compound & case & method & remark & result \\
\hline
non-crystalline SiO$_{2}$ with 4.1 surface OH groups per square nanometer & reaction O-H* + Si(nPr)Cl3 → O-Si(nPr)Cl2* + HCl (Si(nPr)Cl3 = trichloro(propyl)silane), A = 1.45 nm², P = 10 Pa & transition-state theory on HSE06-D3(BJ)//r2SCAN+rVV10 & r2SCAN+rVV10 missed its lab check on sticking probabilities; one patch of a glass that a learned potential made; the slab has a lower form & Arrhenius activation energy of the reaction from the adsorbed state at 250 °C 1.37 eV; lg(k/s⁻¹) for the reaction starting from the adsorbed state, 250 °C -1.8; log10(k_−1/s⁻¹) for the reverse step at 250 °C -3.2; log10 of the probability of reaction per gas-surface collision at 250 °C -11.1 \\
Ru (0001), bare & reaction Ru(chd)(CO)3 → C9H7O3Ru* + H* (by C-H scission; Ru(chd)(CO)3 = tricarbonyl(1,3-cyclohexadiene)ruthenium) at a full inhibitor layer of ethanol (bound by EtOH → C2H5O* + ½ H2; 5.7 per nm²), less one molecule per cell,, A = 1.57 nm², P = 10 Pa & transition-state theory on optB88-vdW//r2SCAN+rVV10 & not checked against measurements; an unconfirmed saddle; the inhibitors move aside, over an unknown barrier; with estimated vibrations & Arrhenius activation energy of the reaction from the adsorbed state at 250 °C 1.07 eV; lg(k/s⁻¹) for the reaction starting from the adsorbed state, 250 °C -0.1; log10(k_−1/s⁻¹) for the reverse step at 250 °C 5.3; log10 of the probability of reaction per gas-surface collision at 250 °C -10.8 \\
a-Si$_{3}$N$_{4}$ with an areal density of 4.3 per nm² for NH$_{2}$ and 4.3 per nm² for NH & reaction N-H* + MoO2Cl2 → N-MoO2Cl* + HCl at a full inhibitor layer of HCOOH (bound by HCOOH + NH2* → CHO2* + NH3; 4.3 per nm²), less one molecule per cell,, A = 1.16 nm², P = 10 Pa & transition-state theory on HSE06-D3(BJ)//r2SCAN+rVV10 & not checked against measurements; its edge-sharing tetrahedra may be unusually reactive; one patch of a glass that a learned potential made; the slab has a lower form; with estimated vibrations & Arrhenius activation energy of the reaction from the adsorbed state at 400 °C 1.18 eV; lg(k/s⁻¹) for the reaction starting from the adsorbed state, 400 °C 4.4; log10(k_−1/s⁻¹) for the reverse step at 400 °C 7.0; activation energy from the local Arrhenius slope for gaseous product desorption at 400 °C 0.43 eV; log10 k$_{des}$ (k$_{des}$ in s⁻¹) for the gaseous product at 400 °C 11.5; log10 of the probability of reaction per gas-surface collision at 400 °C -3.2 \\